First-principles data

compound  space group  functional  remark  energy of mixing from La2Sc and La2Hf in the Immm structure [meV/atom]
orthorhombic Sc$_{2}$HfLa$_{6}$  Immm, No. 71  HSE06  doubtful: it includes the strain energy of another functional's geometry  -2.863